Task: estimate the r²SCAN result for UNi₂Rb₂S₄ [#12].
Answer: calculated E$_{CBM}$ − E$_{VBM}$ in the gapped spin channel 1.52 eV

Task: estimate the r²SCAN result for monoclinic Sr$_2$CaSbO$_6$ [P2$_1$/c, #14].
Answer: calculated E$_{CBM}$ − E$_{VBM}$ in the gapped spin channel 4.94 eV

Q: What does r2SCAN+rVV10 give for orthorhombic Rb$_2$Ag$_2$VTe$_4$ [C222, #21]?
A: The calculated E$_{CBM}$ − E$_{VBM}$ in the gapped spin channel is 1.33 eV.

Q: What does r²SCAN give for rhombohedral MnZr$_2$TiS$_6$ [R3, #146]?
A: The calculated E$_{CBM}$ − E$_{VBM}$ in the gapped spin channel is 1.10 eV.

Task: estimate the r²SCAN result for MnPu₂H₆ [#225].
Answer: calculated E$_{CBM}$ − E$_{VBM}$ in the gapped spin channel 1.71 eV

Q: What does r2SCAN+U give for orthorhombic Ag$_3$MnF$_8$ [C222, #21]?
A: The calculated E$_{CBM}$ − E$_{VBM}$ in the gapped spin channel is 2.04 eV.

Task: estimate the r2SCAN+rVV10 result for monoclinic Tl$_3$MgPu$_2$S$_6$ [C2/m, #12].
Answer: calculated E$_{CBM}$ − E$_{VBM}$ in the gapped spin channel 1.92 eV

Q: What does r²SCAN give for orthorhombic CsNiPu$_2$S$_4$ [Cmcm, #63]?
A: The calculated E$_{CBM}$ − E$_{VBM}$ in the gapped spin channel is 1.61 eV.

Task: estimate the r2SCAN+rVV10 result for RhK₂Cl₆ [#225].
Answer: calculated E$_{CBM}$ − E$_{VBM}$ in the gapped spin channel 1.95 eV

Task: estimate the r²SCAN result for cubic MgInF$_6$ [Fm-3m, #225].
Answer: calculated E$_{CBM}$ − E$_{VBM}$ in the gapped spin channel 6.89 eV

Task: estimate the r2SCAN+rVV10 result for rhombohedral Rb$_4$AgPu$_3$S$_8$ [R-3m, #166].
Answer: calculated E$_{CBM}$ − E$_{VBM}$ in the gapped spin channel 2.10 eV

Q: What does r2SCAN+rVV10 give for orthorhombic Pa$_2$Se$_4$Br [Ima2, #46]?
A: The calculated E$_{CBM}$ − E$_{VBM}$ in the gapped spin channel is 1.20 eV.

Q: What does r2SCAN+rVV10 give for AmTc2O8 [P-3m1]?
A: The calculated E$_{CBM}$ − E$_{VBM}$ in the gapped spin channel is 3.59 eV.

Q: What does r2SCAN+U give for Pu₇AsBr₁₂ [#148]?
A: The calculated E$_{CBM}$ − E$_{VBM}$ in the gapped spin channel is 3.33 eV.

Task: estimate the r²SCAN result for rhombohedral Cs$_3$Rh$_2$O$_6$ [R-3, #148].
Answer: calculated E$_{CBM}$ − E$_{VBM}$ in the gapped spin channel 2.65 eV

Task: estimate the r2SCAN+U result for tetragonal BaLa$_2$Mn$_2$O$_7$ [I4/mmm, #139].
Answer: calculated E$_{CBM}$ − E$_{VBM}$ in the gapped spin channel 3.55 eV

Q: What does r²SCAN give for triclinic NaEuP$_2$S$_6$ [P-1, #2]?
A: The calculated E$_{CBM}$ − E$_{VBM}$ in the gapped spin channel is 3.36 eV.

Q: What does r2SCAN+rVV10 give for orthorhombic K$_2$BeVSe$_4$ [Fddd, #70]?
A: The calculated E$_{CBM}$ − E$_{VBM}$ in the gapped spin channel is 2.28 eV.

Task: estimate the r²SCAN result for monoclinic BaZn$_2$F$_7$ [P2$_1$/c, #14].
Answer: calculated E$_{CBM}$ − E$_{VBM}$ in the gapped spin channel 6.59 eV

Q: What does r2SCAN+U give for tetragonal AgCuMnF$_6$ [P4$_2$nm, #102]?
A: The calculated E$_{CBM}$ − E$_{VBM}$ in the gapped spin channel is 3.45 eV.

Task: estimate the r²SCAN result for tetragonal KSrF$_4$ [I4$_1$/amd, #141].
Answer: calculated E$_{CBM}$ − E$_{VBM}$ in the gapped spin channel 7.99 eV

Task: estimate the r²SCAN result for K3Li2F6 [Fmmm].
Answer: calculated E$_{CBM}$ − E$_{VBM}$ in the gapped spin channel 7.45 eV

Task: estimate the r²SCAN result for monoclinic YAg$_3$F$_7$ [Cm, #8].
Answer: calculated E$_{CBM}$ − E$_{VBM}$ in the gapped spin channel 2.83 eV

Q: What does r2SCAN+rVV10 give for monoclinic Cs$_2$KCu$_2$Cl$_6$ [C2/m, #12]?
A: The calculated E$_{CBM}$ − E$_{VBM}$ in the gapped spin channel is 4.16 eV.